Compound	System	Theory	Remark	Binding energy E_b of the iridium 4f7/2 level with respect to the Fermi energy after calibration to one experimental line [eV]	Ir 4f7/2 chemical shift referenced to the substrate's own Ir 4f7/2 line [eV]
Ir(111), with a quarter layer of O in fcc hollows (2×2)	surface Ir atom (bonded to 9 Ir, and to Cl of the adsorbate; 1.2 Å below the adsorbate-free surface's top heavy atom) beside intact adsorbed AlMe2Cl, coverage 0.98 per nm²	PBEsol ΔSCF on r2SCAN+rVV10 geometries	its lab check passed, but had no case like this; at best metastable, as a reacted form is lower	60.49	-0.32